First-principles data

crystal & system & functional & distance between Pt and its 4 nearest N neighbours [Å] & spring constant along the Pt–N axis for each of the 4 nearest N atoms [eV/Å²] \\
\hline
AlN (aluminium nitride) & point defect Pt$_{Al}$, charge state 0, 3 unpaired spins & r2SCAN & 2.10 & 6.9 \\